Within PBE, tetragonal Li₂HCl (P4/mmm) (remark: doubtful: the cell and its end members may not have kept one structure) is found to have an E_mix (ref. LiCl and LiH, both Fm3̄m) of 125.0 meV/atom.